Calculated properties

| Formula | System | Functional | Remark | Result |
|---|---|---|---|---|
| [Ti(C2H3O2)2(OH)3]- in aqueous media | distorted octahedral, singlet, ligand bound by 3 carboxyl O; ligand, in any protonation state: acetate | B3LYP-D4/C-PCM with no outer waters | - | highest harmonic wavenumber 3803 cm-1 |
| protonolysis reaction TaCl5 + CH3C(O)OH → Ta(CH3C(O)O)Cl4 + HCl in the gas phase | - | r2SCAN-D4//ωB97X-D3(BJ) | the same calculation in ωB97M-V missed its lab check on transition metals' reaction enthalpies | reaction enthalpy at 298 K -39.1 kJ/mol |
| N on 1L 1T-SnS2 (one adsorbed atom) | - | HSE06//r2SCAN+rVV10 | the same calculation in r2SCAN+rVV10 missed its lab check on barriers; the adatom is metastable, as it's lower once it enters or rearranges the surface; it may sink or react before it hops | hopping diffusion barrier in the easiest direction 1.171 eV |
| Si dangling bond (backed by two Si and one O) with As in place of the Si near the interface of SiO2 on Si0.75Ge0.25(001) strained to Si | 0.8 Å into the Si0.75Ge0.25 from interface 2 | HSE | one site in one model | net spin moment (charge state 0) 0.00 μB; length of the As atom's shortest bond, to O (charge state 0) 1.811 Å; intrinsic atomic orbital (IAO) charge of the As atom (charge state 0) 0.39 e |
| CHOH/Ru(0001) precovered with dmbd at a density of 1.3 nm⁻² | 1.59 nm² cell, dmbd: 2,3-dimethylbutadiene | optB88-vdW//rev-vdW-DF2 | the same calculation in rev-vdW-DF2 missed its lab check on clean surfaces; an adsorbed state may be short-lived; the clean surface's cell may differ in width | change in adsorption energy from the clean surface (positive if weaker) 0.06 eV |
| the reaction 2 Ni(iPr-dad)2(g) + 6 Al(CH3)3(g) → Ni2Al3(s) + 3 AlH(CH3)2(g) + 12 CH3CCH(g) + 8 HCN(g) + 41/2 H2(g) | iPr-dad: 1,4-diisopropyl-1,4-diazabutadiene | r2SCAN+rVV10//rev-vdW-DF2 | this method missed its lab check, putting depositions too far uphill | electronic reaction energy 46.27 eV; reaction free energy with each gas at 1 bar (200 °C) 16.37 eV; reaction free energy with each gas at 1 bar (300 °C) 11.33 eV; reaction free energy with each gas at 1 bar (400 °C) 6.25 eV |
| self-trapped holes (a peroxide at charge +2) in amorphous InGaZnO4 (cooled at 270 K/ps) | Fermi level at the conduction band minimum, against the perfect film | HSE | a learned potential made the glass; not checked against measurements, and a related check on crystals missed | standard deviation over sites at the top of the valence band of the formation energy (charge +2) 0.38 eV |
| bare (10-10) facet of hexagonal wurtzite ZnO | surface Zn atom (bonded to 3 O, and to 2 O of the adsorbate; level with the adsorbate-free surface's top heavy atom) beside reacted acetylacetone (enol) (split into C5H7O2 (on Zn) and H (on O)), coverage 0.75 per nm² | r2SCAN ΔSCF on r2SCAN+rVV10 geometries | other products may be lower | core-level Zn 2p3/2 binding-energy shift (relative to the substrate's own line) 0.37 eV; initial-state part of the Zn 2p3/2 shift (relative to the substrate's own line) 0.06 eV; final-state (screening) part of the Zn 2p3/2 shift (relative to the substrate's own line) 0.31 eV |
| hydroxylated cubic bixbyite In2O3(111) with 3.4 bridging OH groups per nm² | reaction O-Ga(NMe2)2* + H2O → O-Ga(NMe2)(OH)* + HNMe2 (co-reactant's ligand exchange; following O-H* + Ga(NMe2)3 → O-Ga(NMe2)2* + HNMe2; the grafted Ga is bonded to two O of the surface), 1.78 nm² cell | r2SCAN+rVV10 | - | zero-point correction to the activation barrier (from the adsorbed state) -0.10 eV; zero-point correction to the transition-state energy (relative to the separated reactants) 0.00 eV; zero-point correction to the adsorption energy before reaction 0.10 eV; zero-point correction to the reaction energy (from the separated reactants to the separated products) 0.06 eV |
| Hf(NH3)F3* dissociation to Hf(NH2)F3* + H* on the HfN(100) surface exposing both Hf and N | - | optB88-vdW//rev-vdW-DF2 | the same calculation in rev-vdW-DF2 missed its lab check; the barrier may be too low, as DFT didn't follow the whole path | activation barrier from the adsorbed reactant 0.11 eV |
| the reaction Al(C2H5)Cl* → Al(C2H5)* + Cl* on Al/Cu-terminated η2-CuAl(001) (axes b < c < a) | - | RPBE//rev-vdW-DF2 | - | activation barrier from the adsorbed reactant 0.50 eV |
| the aqueous cleavage of the Ga-N bond of Ga(OH)F(H2O)-NHGa(OH)2(H2O) (a cluster model of GaN) by water | 3 further explicit waters, in pure water, hydrolysis | PBE0-D3(BJ)/SMD//B3LYP-D4 | this method missed its lab check; includes the metal's uptake of water; the metal may hold too few waters; forms with a further bridge, which can be much lower, were left out | Gibbs energy of the reactant complex relative to the separated reactants (25 °C) -12.5 kJ/mol; Gibbs energy of the transition state relative to the separated reactants (Ga-N breaks, 25 °C) 46.6 kJ/mol; Gibbs energy of the product complex relative to the separated reactants (25 °C) -25.1 kJ/mol |